First-principles data

r²SCAN+rVV10 predicts that monoclinic Na2SiO2(OH)2·5H2O (No. 4) has an elastic constant C46 of 1.5 GPa.
r²SCAN+U gives triclinic CaFeLaO6Sb (No. 1) an elastic constant C24 of 4.1 GPa, an elastic constant C25 of 10.2 GPa, an elastic constant C26 of 9.4 GPa, an elastic constant C34 of -1.4 GPa, an elastic constant C35 of -10.8 GPa and an elastic constant C36 of 5.4 GPa.
r2SCAN predicts that monoclinic Au2GaInO6 (No. 15) has an elastic constant C46 of 34.3 GPa.
r2SCAN gives orthorhombic Cs2O8P2Ti (No. 19) an elastic constant C44 of 16.3 GPa, an elastic constant C55 of 11.6 GPa and an elastic constant C66 of 27.3 GPa.
r2SCAN gives trigonal Ge2La6S14Ti (No. 143) an elastic constant C11 of 108 GPa, an elastic constant C12 of 38.0 GPa, an elastic constant C13 of 47.2 GPa, an elastic constant C33 of 92.9 GPa, an elastic constant C44 of 37.1 GPa and an elastic constant C14 of 1.6 GPa.
r2SCAN predicts that trigonal Cu2Sc3Zn (No. 164) has an elastic constant C11 of 162 GPa, an elastic constant C12 of 60.7 GPa, an elastic constant C13 of 51.2 GPa, an elastic constant C33 of 170 GPa, an elastic constant C44 of 42.4 GPa and an elastic constant C14 of -12.5 GPa.
r²SCAN+U predicts that CoFeAlO4 (P4122) has an elastic constant C11 of 332 GPa, an elastic constant C12 of 99.7 GPa, an elastic constant C13 of 160 GPa, an elastic constant C33 of 263 GPa, an elastic constant C44 of 116 GPa and an elastic constant C66 of 54.1 GPa.
r2SCAN gives orthorhombic InMg2N4Sb (No. 31) an elastic constant C44 of 59.8 GPa, an elastic constant C55 of 59.3 GPa and an elastic constant C66 of 61.2 GPa.